Simulation summary

In experiments on CuI (F-43m), the cohesive energy is 125 kcal/mol (thermochemical cycle). In experiments on CuI (marshite, F-43m), the density is 5.63 g/cm³. With r²SCAN, we obtain for copper monoiodide (CuI) in Pnma, No. 62 a mass density of 5.89 g/cm3, a signed distance to the hull of all other phases (positive above) of 30 meV atom⁻¹ and a cohesive energy per atom of 2.76 eV/atom.
With r2SCAN+rVV10, we obtain for PbHfO<sub>4</sub> in Cmmm, No. 65 a mass density of 9.43 g/cm3, a signed distance to the hull of all other phases (positive above) of 41 meV atom⁻¹ and a cohesive energy per atom of 5.93 eV/atom.
When SrO (Fm-3m) is measured, the density is 5.1 g/cm³ (rock-salt). With GGA-PBEsol, we obtain for rock-salt strontium monoxide a mass density of 5.12 g/cm3 and a signed distance to the hull of all other phases (positive above) of -774 meV atom⁻¹.
With r2SCAN+rVV10, we obtain for CuNi<sub>2</sub>GeTe<sub>8</sub> in P-3m1, No. 164 a mass density of 7.42 g/cm3, a signed distance to the hull of all other phases (positive above) of 53 meV atom⁻¹, a cohesive energy per atom of 3.27 eV/atom and a DOS at E<sub>F</sub> of 0.52 per eV per atom.
Calculations on Ti<sub>3</sub>Al<sub>2</sub>N<sub>2</sub> in R-3m, No. 166 with r2SCAN+rVV10 yield a mass density of 4.24 g/cm3, a signed distance to the hull of all other phases (positive above) of 90 meV atom⁻¹, a cohesive energy per atom of 5.85 eV/atom and a DOS at E<sub>F</sub> of 0.56 per eV per atom.
With r²SCAN, we obtain for NbSiP in C2/m, No. 12 a mass density of 5.02 g/cm3, a signed distance to the hull of all other phases (positive above) of 312 meV atom⁻¹, a cohesive energy per atom of 5.25 eV/atom and a DOS at E<sub>F</sub> of 0.26 per eV per atom.
Calculations on Cs3SiB11H2 in C2/m with r2SCAN+rVV10 yield a mass density of 3.72 g/cm3, a signed distance to the hull of all other phases (positive above) of 43 meV atom⁻¹ and a cohesive energy per atom of 4.93 eV/atom.
Calculations on In2VO4(AsO4) in Amm2 with r2SCAN+rVV10 yield a mass density of 5.10 g/cm3, a signed distance to the hull of all other phases (positive above) of 16 meV atom⁻¹ and a cohesive energy per atom of 4.98 eV/atom.
With r2SCAN+rVV10, we obtain for CsSc<sub>3</sub>S<sub>5</sub> in P2<sub>1</sub>/m, No. 11 a mass density of 3.35 g/cm3, a signed distance to the hull of all other phases (positive above) of -20 meV atom⁻¹ and a cohesive energy per atom of 5.38 eV/atom.
With r²SCAN, we obtain for magnesium metavanadate (MgV<sub>2</sub>O<sub>6</sub>) in P-31m, No. 162 a mass density of 4.06 g/cm3, a signed distance to the hull of all other phases (positive above) of 107 meV atom⁻¹ and a cohesive energy per atom of 5.69 eV/atom.
With r2SCAN+rVV10, we obtain for Th<sub>4</sub>Si<sub>3</sub>Bi in R-3m, No. 166 a mass density of 8.74 g/cm3, a signed distance to the hull of all other phases (positive above) of 5 meV atom⁻¹, a cohesive energy per atom of 6.06 eV/atom and a DOS at E<sub>F</sub> of 0.26 per eV per atom.
Calculations on Ga<sub>9</sub>Ge<sub>2</sub>SiBiAs<sub>5</sub> in Cm, No. 8 with r²SCAN yield a mass density of 5.42 g/cm3, a signed distance to the hull of all other phases (positive above) of 92 meV atom⁻¹, a cohesive energy per atom of 3.20 eV/atom and a DOS at E<sub>F</sub> of 0.17 per eV per atom.
Calculations on Ag12Ti5SnS18 in C2221 with r2SCAN+rVV10 yield a mass density of 5.42 g/cm3, a signed distance to the hull of all other phases (positive above) of 19 meV atom⁻¹ and a cohesive energy per atom of 4.09 eV/atom.
With r2SCAN+U, we obtain for Ni<sub>5</sub>Cr<sub>2</sub>O<sub>8</sub> in Immm, No. 71 a mass density of 6.06 g/cm3.
With r²SCAN, we obtain for Pb12O17 in P1 a mass density of 8.87 g/cm3 and a cohesive energy per atom of 3.94 eV/atom.
Calculations on Heusler Rh2MnSn in Fm-3m with r²SCAN yield a mass density of 10.31 g/cm3, a cohesive energy per atom of 4.94 eV/atom and a DOS at E<sub>F</sub> of 0.29 per eV per atom.
With r²SCAN, we obtain for Ta3NbO4(AsO4)4 in P4 a mass density of 5.99 g/cm3, a signed distance to the hull of all other phases (positive above) of 11 meV atom⁻¹ and a cohesive energy per atom of 5.71 eV/atom.
Calculations on PbSn3O8 in C2/c with r2SCAN+rVV10 yield a mass density of 7.85 g/cm3, a signed distance to the hull of all other phases (positive above) of 13 meV atom⁻¹ and a cohesive energy per atom of 4.73 eV/atom.
With r2SCAN+rVV10, we obtain for LiGeSi<sub>2</sub>As<sub>3</sub> in Pnma, No. 62 a mass density of 3.78 g/cm3, a signed distance to the hull of all other phases (positive above) of 25 meV atom⁻¹ and a cohesive energy per atom of 3.72 eV/atom.
Calculations on NiAg<sub>2</sub>Zn<sub>5</sub> in Amm2, No. 38 with DFT-LDA yield a mass density of 9.32 g/cm3 and a DOS at E<sub>F</sub> of 0.33 per eV per atom.
Calculations on Rb2PtSe2 in Immm with r2SCAN+rVV10 yield a mass density of 6.06 g/cm3, a signed distance to the hull of all other phases (positive above) of -93 meV atom⁻¹ and a cohesive energy per atom of 3.69 eV/atom.
Calculations on Zr<sub>5</sub>Si<sub>3</sub>O in P6<sub>3</sub>/mcm, No. 193 with r²SCAN yield a mass density of 6.10 g/cm3, a signed distance to the hull of all other phases (positive above) of 7 meV atom⁻¹, a cohesive energy per atom of 6.42 eV/atom and a DOS at E<sub>F</sub> of 0.45 per eV per atom.
With r²SCAN, we obtain for LiAlTa2Nb2O12 in Cmm2 a mass density of 6.50 g/cm3, a signed distance to the hull of all other phases (positive above) of 35 meV atom⁻¹ and a cohesive energy per atom of 6.76 eV/atom.
Calculations on NaLi<sub>2</sub>TaSi<sub>4</sub>O<sub>12</sub> in C2, No. 5 with r²SCAN yield a mass density of 3.83 g/cm3, a signed distance to the hull of all other phases (positive above) of 34 meV atom⁻¹ and a cohesive energy per atom of 6.13 eV/atom.
With r²SCAN, we obtain for RbTi3N4 in P21/c a mass density of 3.67 g/cm3, a signed distance to the hull of all other phases (positive above) of 13 meV atom⁻¹, a cohesive energy per atom of 5.75 eV/atom and a DOS at E<sub>F</sub> of 0.28 per eV per atom.
Calculations on Ag2HgGeTe4 in P-42m with r2SCAN+rVV10 yield a mass density of 6.53 g/cm3, a signed distance to the hull of all other phases (positive above) of 41 meV atom⁻¹, a cohesive energy per atom of 2.70 eV/atom and a DOS at E<sub>F</sub> of 0.17 per eV per atom.
Calculations on HoIr<sub>2</sub>P<sub>2</sub> in I4/mmm, No. 139 with r²SCAN yield a mass density of 13.18 g/cm3, a signed distance to the hull of all other phases (positive above) of 150 meV atom⁻¹ and a DOS at E<sub>F</sub> of 0.35 per eV per atom.
Calculations on MgInO(PO<sub>4</sub>) in Pnnm, No. 58 with r2SCAN+rVV10 yield a mass density of 3.96 g/cm3, a signed distance to the hull of all other phases (positive above) of 114 meV atom⁻¹ and a cohesive energy per atom of 5.21 eV/atom.
Calculations on WReOs2 in Cmcm with r²SCAN yield a mass density of 21.28 g/cm3, a signed distance to the hull of all other phases (positive above) of 68 meV atom⁻¹, a cohesive energy per atom of 7.94 eV/atom and a DOS at E<sub>F</sub> of 0.77 per eV per atom.
Calculations on InGa<sub>2</sub>S<sub>4</sub> in Imm2, No. 44 with r2SCAN+rVV10 yield a mass density of 3.91 g/cm3, a signed distance to the hull of all other phases (positive above) of 38 meV atom⁻¹ and a cohesive energy per atom of 3.76 eV/atom.
With r2SCAN+rVV10, we obtain for BaSb<sub>2</sub>Te<sub>4</sub> in P6<sub>3</sub>mc, No. 186 a mass density of 5.88 g/cm3, a signed distance to the hull of all other phases (positive above) of 97 meV atom⁻¹ and a cohesive energy per atom of 3.13 eV/atom.
Calculations on HfFe<sub>8</sub>Si<sub>4</sub> in Immm, No. 71 with r²SCAN yield a mass density of 7.57 g/cm3, a signed distance to the hull of all other phases (positive above) of 76 meV atom⁻¹, a cohesive energy per atom of 5.06 eV/atom and a DOS at E<sub>F</sub> of 0.29 per eV per atom.